Computed values

1. pristine W(110), reaction Mo(NMe2)4 → C8H23MoN4* + H* (by C-H scission; Mo(NMe2)4 = tetrakis(dimethylamido)molybdenum), 10 Pa gas pressure, 1.13 nm² cell: transition-state theory on optB88-vdW//r2SCAN+rVV10 (remark: r2SCAN+rVV10 missed its lab check on sticking probabilities; a lower, reacted state exists; other bonds change too; the adsorbed molecule has a nearly broken bond; with estimated vibrations) log10 of the net turnover frequency in s⁻¹ at 150 °C, neglecting competing reactions 4.2, log10 of the net turnover frequency in s⁻¹ at 250 °C, neglecting competing reactions 4.1, log10 of the net turnover frequency in s⁻¹ at 350 °C, neglecting competing reactions 4.1, log10 of the net turnover frequency in s⁻¹ at 450 °C, neglecting competing reactions 4.1
2. amorphous SiO$_{2}$ film surface with an areal OH density of 4.1/nm², reaction [C2H3O2]* + Hf(MeCp)2Me(OMe) → Me* + [C2H3O2]Hf(MeCp)2(OMe) (Hf(MeCp)2Me(OMe) = methoxo(methyl)bis(methylcyclopentadienyl)hafnium) at a full inhibitor layer of acetic acid (bound by AcOH + OH* → C2H3O2* + H2O; 3.4 per nm²), less one molecule per cell,, 10 Pa gas pressure, 1.45 nm² cell: transition-state theory on ωB97M-V//r2SCAN+rVV10 (remark: not checked against measurements; an unconfirmed saddle; one patch of a glass that a learned potential made; the separated products may be too high; the slab has a lower form; with estimated vibrations) log10 of the net turnover frequency in s⁻¹ at 150 °C, neglecting competing reactions -14.1, log10 of the net turnover frequency in s⁻¹ at 250 °C, neglecting competing reactions -11.8, log10 of the net turnover frequency in s⁻¹ at 350 °C, neglecting competing reactions -10.2
3. clean TiN(100) surface, reaction MoCl5 → MoCl4* + Cl* at a full inhibitor layer of butanethiol (bound by BuSH → C4H9S* + ½ H2; 5.6 per nm²), less one molecule per cell,, 10 Pa gas pressure, 1.78 nm² cell: transition-state theory on optB88-vdW//r2SCAN+rVV10 (remark: not checked against measurements; from a constrained structure, not a true saddle; other bonds change too; the adsorbed precursor is ionized, so this holds only at about one per cell; the inhibitors move aside, over an unknown barrier; the reference layer relaxed to a lower form; the top may be a constrained point on the way into the layer; with estimated vibrations) log10 of the net turnover frequency in s⁻¹ at 250 °C, neglecting competing reactions -4.3, log10 of the net turnover frequency in s⁻¹ at 400 °C, neglecting competing reactions -3.5, log10 of the net turnover frequency in s⁻¹ at 550 °C, neglecting competing reactions -3.0
4. amorphous Si3N4 with 4.3 NH2 and 4.3 NH per nm², reaction [C6H4N3]* + Mo(CO)6 → [C6H4N3]Mo(CO)5* + CO at a full inhibitor layer of benzotriazole (bound by benzotriazole + NH2* → C6H4N3* + NH3; 3.4 per nm²), 1.16 nm² cell, gas at 10 Pa: transition-state theory on optB88-vdW//r2SCAN+rVV10 (remark: not checked against measurements; its edge-sharing tetrahedra may be unusually reactive; one patch of a glass that a learned potential made; other bonds change too; the slab has a lower form; with estimated vibrations) log10 of the net turnover frequency in s⁻¹ at 150 °C, neglecting competing reactions -11.9, log10 of the net turnover frequency in s⁻¹ at 250 °C, neglecting competing reactions -9.7, log10 of the net turnover frequency in s⁻¹ at 350 °C, neglecting competing reactions -8.2
5. amorphous HfO$_{2}$ film surface with an areal OH density of 6.7/nm², reaction O-H* + Hf(MeCp)2Me2 → O-Hf(MeCp)Me2* + MeCpH (Hf(MeCp)2Me2 = dimethylbis(methylcyclopentadienyl)hafnium) at a full inhibitor layer of bis(dimethylamino)dimethylsilane (bound by SiMe2(NMe2)2 + H* → SiC4H12N* + C2H7N; 1.7 per nm²), less one molecule per cell,, 10 Pa gas pressure, 1.19 nm² cell: transition-state theory on ωB97M-V//r2SCAN+rVV10 (remark: not checked against measurements; a surface atom is drawn up, over an unknown barrier; an unconfirmed saddle; one patch of a glass that a learned potential made; with estimated vibrations) log10 of the net turnover frequency in s⁻¹ at 150 °C, neglecting competing reactions -19.9, log10 of the net turnover frequency in s⁻¹ at 250 °C, neglecting competing reactions -15.3, log10 of the net turnover frequency in s⁻¹ at 350 °C, neglecting competing reactions -13.3
6. bare Co(0001), reaction EtOH → OEt* + H* (by O-H scission; EtOH = ethanol), 0.84 nm² cell, gas at 10 Pa: transition-state theory on rev-vdW-DF2//r2SCAN+rVV10 (remark: this method missed its lab check on sticking probabilities; assumes that the H is carried off; with estimated vibrations) log10 of the net turnover frequency in s⁻¹ at 150 °C, neglecting competing reactions 0.3, log10 of the net turnover frequency in s⁻¹ at 250 °C, neglecting competing reactions 0.4, log10 of the net turnover frequency in s⁻¹ at 350 °C, neglecting competing reactions 0.6, log10 of the net turnover frequency in s⁻¹ at 450 °C, neglecting competing reactions 0.7
7. W native oxide, modeled as a-WO$_{3}$ with 4.1 OH/nm², reaction O-[C5H13O2Si]* + Hf(NMe2)4 → O-Hf(NMe2)3* + [C5H13O2Si]NMe2 (Hf(NMe2)4 = tetrakis(dimethylamido)hafnium) at a full inhibitor layer of trimethoxy(propyl)silane (bound by Si(nPr)(OMe)3 + H* → SiC5H13O2* + CH4O; 2.0 per nm²), 10 Pa gas pressure, 1.46 nm² cell: transition-state theory on r2SCAN+rVV10 (remark: not checked against measurements; from a constrained structure, not a true saddle; its electronic state is in doubt; one patch of a glass that a learned potential made; with estimated vibrations) log10 of the net turnover frequency in s⁻¹ at 150 °C, neglecting competing reactions -27.6, log10 of the net turnover frequency in s⁻¹ at 250 °C, neglecting competing reactions -23.4, log10 of the net turnover frequency in s⁻¹ at 350 °C, neglecting competing reactions -20.5
8. pristine Cu(111), reaction thiophene → C4H4S* (with its ring open), 10 Pa gas pressure, 0.88 nm² cell: transition-state theory on rev-vdW-DF2//r2SCAN+rVV10 (remark: this method missed its lab check on sticking probabilities; the product can fall back, so it assumes a further step that takes 1 s) log10 of the net turnover frequency in s⁻¹ at 150 °C, neglecting competing reactions -9.5, log10 of the net turnover frequency in s⁻¹ at 250 °C, neglecting competing reactions -10.3, log10 of the net turnover frequency in s⁻¹ at 350 °C, neglecting competing reactions -10.8, log10 of the net turnover frequency in s⁻¹ at 450 °C, neglecting competing reactions -11.1
9. hydroxylated rutile SnO2(110), with 4.7 terminal OH and 4.7 bridging OH per nm², reaction OH* + BuSH → SBu* + H2O (BuSH = butanethiol), 1.29 nm² cell, gas at 10 Pa: transition-state theory on HSE06-D3(BJ)//r2SCAN+rVV10 (remark: r2SCAN+rVV10 missed its lab check on sticking probabilities; sensitive to the slab's thickness) log10 of the net turnover frequency in s⁻¹ at 150 °C, neglecting competing reactions -9.2, log10 of the net turnover frequency in s⁻¹ at 250 °C, neglecting competing reactions -7.8, log10 of the net turnover frequency in s⁻¹ at 350 °C, neglecting competing reactions -6.8, log10 of the net turnover frequency in s⁻¹ at 450 °C, neglecting competing reactions -6.1
10. pristine Mo(110), reaction Ru(tmm)(CO)3 → C7H5O3Ru* + H* (by C-H scission; Ru(tmm)(CO)3 = tricarbonyl(trimethylenemethane)ruthenium) at a full inhibitor layer of 3-hexyne (bound by hexyne → C6H9* + ½ H2; 3.3 per nm²), less one molecule per cell,, 10 Pa gas pressure, 1.54 nm² cell: transition-state theory on r2SCAN+rVV10 (remark: not checked against measurements; an unconfirmed saddle; assumes that the H is carried off; with estimated vibrations) log10 of the net turnover frequency in s⁻¹ at 150 °C, neglecting competing reactions -5.1, log10 of the net turnover frequency in s⁻¹ at 250 °C, neglecting competing reactions -1.6, log10 of the net turnover frequency in s⁻¹ at 350 °C, neglecting competing reactions 0.5
11. amorphous Ta2O5 with 4.7 OH per nm², carrying the product of O-H* + Ru(tmm)(CO)3 → O-Ru(CO)3(tmm·H)*, reaction Ru(CO)3(tmm·H)* + H2 → Ru(CO)2(tmm·H)(H2)* + CO, 1.27 nm² cell, gas at 10 Pa: transition-state theory on ωB97M-V//r2SCAN+rVV10 (remark: not checked against measurements; a lower path may exist; one patch of a glass that a learned potential made; the slab has a lower form; with estimated vibrations) log10 of the net turnover frequency in s⁻¹ at 150 °C, neglecting competing reactions -9.0, log10 of the net turnover frequency in s⁻¹ at 250 °C, neglecting competing reactions -6.6, log10 of the net turnover frequency in s⁻¹ at 350 °C, neglecting competing reactions -4.9, log10 of the net turnover frequency in s⁻¹ at 450 °C, neglecting competing reactions -3.7
12. amorphous Si$_{2}$N$_{2}$O surface terminated with 1.7 NH$_{2}$, 3.4 OH and 3.4 NH groups per nm², reaction N-H* + MoOCl4 → N-MoOCl3* + HCl, 10 Pa gas pressure, 1.18 nm² cell: transition-state theory on r2SCAN+rVV10 (remark: this method missed its lab check on sticking probabilities; a lower path may exist; its edge-sharing tetrahedra may be unusually reactive; one patch of a glass that a learned potential made; other bonds change too; the slab has a lower form; with estimated vibrations) log10 of the net turnover frequency in s⁻¹ at 150 °C, neglecting competing reactions 0.4, log10 of the net turnover frequency in s⁻¹ at 250 °C, neglecting competing reactions 0.0, log10 of the net turnover frequency in s⁻¹ at 350 °C, neglecting competing reactions -0.2, log10 of the net turnover frequency in s⁻¹ at 450 °C, neglecting competing reactions -0.4